Task: estimate the revTPSS result for RbKMgSnTe4 (space group P4_222) (remark: doubtful: it includes the strain energy of another functional's geometry).
Answer: configurational energy (I222 ordering taken as zero) 60.04 meV per atom